crystal  functional  remark  result
gas-phase proton-transfer reaction WOCl$_4$ + CH$_3$CH$_2$OH → WO(CH$_3$CH$_2$O)Cl$_3$ + HCl  ωB97M-V//ωB97X-D3(BJ)  this method missed its lab check on activation energies  ΔH‡ (298 K, singlet path, vs. separated reactants) -11.2 kJ/mol
bimolecular gas-phase exchange RuCl4 + GeH4 → RuHCl3 + GeH3Cl  PW6B95-D3(BJ)//ωB97X-D3(BJ)  not checked against measurements; a ground state's spin is unsure; spin-contaminated  ΔH‡ (298 K, singlet path, vs. separated reactants) 55.4 kJ/mol
the gas-phase protolysis AlH(CH3)2 + (CH3)2NNH2 → Al(CH3N(CH3)NH)(CH3)2 + H2  ωB97M-V//ωB97X-D3(BJ)  this method missed its lab check on activation energies  ΔH‡ (298 K, singlet path, vs. separated reactants) -2.4 kJ/mol
gas-phase addition reaction of WOF$_4$ with BCl$_3$ giving W(BCl$_2$O)ClF$_4$  PW6B95-D3(BJ)//ωB97X-D3(BJ)  not checked against measurements  ΔH‡ (298 K, singlet path, vs. separated reactants) 49.6 kJ/mol
the gas-phase ligand exchange RhCl3 + SiH(CH3)3 → RhHCl2 + SiCl(CH3)3  PBE0-D3(BJ)//ωB97X-D3(BJ)  not checked against measurements; a ground state's spin is unsure  ΔH‡ (298 K, singlet path, vs. separated reactants) -137.0 kJ/mol
the gas-phase oxygen transfer Rh(MeCp) + N2O → RhO(MeCp) + N2  PBE0-D3(BJ)//ωB97X-D3(BJ)  the same calculation in ωB97M-V missed its lab check on activation energies; a far lower saddle may exist  enthalpy of activation at 298 K (triplet pathway, from separated reactants) -31.9 kJ/mol
the gas-phase protolysis SiHI2OH + H2O → SiI2(OH)2 + H2  PBE0-D3(BJ)//ωB97X-D3(BJ)  the same calculation in ωB97M-V missed its lab check on activation energies  ΔH‡ (298 K, singlet path, vs. separated reactants) 119.1 kJ/mol
gas-phase insertion TaH3Cp2 + SiH2 → TaH2(SiH3)Cp2  r2SCAN-D4//ωB97X-D3(BJ)  the same calculation in ωB97M-V missed its lab check on activation energies  ΔH‡ (298 K, singlet path, vs. separated reactants) -129.3 kJ/mol